First-principles data

1. RaMg2Bi2 in P-3m1: r2SCAN+rVV10 formation energy -0.74 eV/atom